At the LAK with a full core hole on r2SCAN geometries level, an O atom (neighbours Ga at 1.83 Å (which has 4 O), Ga at 1.87 Å (5 O), In at 2.22 Å (5 O); 3.32 Å from the defect) at an O vacancy (charge 0; the missing O was bonded to 2 In and 1 Zn; nearest metals In at 1.8 Å, In at 1.9 Å, Zn at 2.0 Å, Ga at 3.0 Å and Zn at 3.4 Å) in a-InGaZnO4 (cooling rate 3 K/ps) (remark: such values missed their lab check; a learned potential made the glass) shows an O K-edge onset energy relative to that of the same atom in the defect-free cell of -0.65 eV and a ΔE_centroid (O K-edge XAS, relative to the same atom without the defect) of 0.21 eV.
According to HSE06-D3(BJ)//r2SCAN+rVV10, the reaction O-H* + Hf(NMe2)4 → O-Hf(NMe2)3* + HNMe2 (Hf(NMe2)4 = tetrakis(dimethylamido)hafnium) at a full inhibitor layer of bis(dimethylamino)dimethylsilane (bound by SiMe2(NMe2)2 + H* → SiC4H12N* + C2H7N; 0.7 per nm²) on SiOCH model surface of methylated a-SiO2 (2.8 Si-CH3/nm², 1.4 OH/nm²) (1.45 nm² of surface per supercell) (remark: not checked against measurements; one patch of a glass that a learned potential made; the slab may have a lower form; the top may be a constrained point on the way into the layer) has an apparent activation energy relative to the separated reactants of -0.40 eV.
According to rev-vdW-DF2, the band of the antisymmetric C-H stretch of CH2 bonded to C and S (mixed with the antisymmetric C-H stretch of CH3 bonded to C; one mode per cell) at the reacting site after the step EtSH → SEt* + H* (EtSH dissociates at a bond to H) on Ru(0001) (clean) (computational cell 1.0 nm² in area) (remark: such values missed their lab check in r2SCAN+rVV10; the product may have lower forms) has a vibrational frequency in the harmonic approximation of 3025 cm⁻¹.